[HSE06] KAgSe [P4/nmm], +1.8% shear strain between [001] and [110]: calculated band gap = 1.37 eV
[SevenNet-l3i5 (machine-learned potential)] NbTiN [P4/nmm, #129]: bulk modulus = 183 GPa
[GGA-PBEsol] Ba₂AgAsO₆ [I4/m, #87]: lowest optical phonon at the zone centre (negative if imaginary) = 109.7 cm⁻¹
[PET-OMAD-S (machine-learned potential)] GaSc₃InN₅ [Imm2, #44]: formation energy = -1.22 eV per atom